Computed values

Q: What does r²SCAN with a full core hole give for an O atom (neighbours Ga at 1.83 Å (which has 4 O), Ga at 1.83 Å (4 O), Zn at 2.03 Å (4 O)) in InGaZnO4 in a low-density amorphous state at 5.24 g/cm³ (quenched sample no. 4, free of defects, convolved with a 1 eV broadening function, energies calibrated on the observed peak of ZnO) (remark: not checked against measurements; a learned potential made the glass)?
A: The peak cross-section of the O K-edge absorption (the only peak) is 1.23 Mb.